First-principles data

Task: estimate the optB86b-vdW on r²SCAN geometries result for vacancy-assisted Mn migration in intermetallic OsAl [Pm-3m, no. 221] (on Os's site, paired with a vacancy of Os) (remark: the same calculation in r2SCAN missed its lab check; an upper bound).
Answer: activation energy of diffusion at a fixed vacancy concentration 2.75 eV

Q: What does RPBE on r²SCAN geometries give for vacancy-assisted Ca migration in intermetallic Ni2Al3 [P-3m1, no. 164] (on Ni's site, paired with a vacancy of Ni) (remark: the same calculation in r2SCAN missed its lab check; an upper bound)?
A: The activation energy of diffusion at a fixed vacancy concentration is 0.67 eV.